Simulation summary

MS2 predicts that Hf substituting for Te in α-TeO2 (space group P41212) (1 in 8) (remark: doubtful: it includes the strain energy of another functional's geometry) has a substitution energy of -6.86 eV.